formula & space group & system & method & remark & on-site force constant of Ni (softest direction) [eV/Å²] & on-site force constant of Ni (intermediate direction) [eV/Å²] & on-site force constant of Ni (stiffest direction) [eV/Å²] \\
\hline
wurtzite aluminum nitride & P63mc & Ni_i, charge-neutral & HSE06 & - & 10.7 & 15.8 & 15.8 \\
3C-SiC & F-43m & Ni on Si's site, charge -1, 3 unpaired electrons & HSE06 & its small supercell probably lowers the symmetry; from a small supercell, whose images affect the defect strongly & 15.5 & 15.5 & 15.8 \\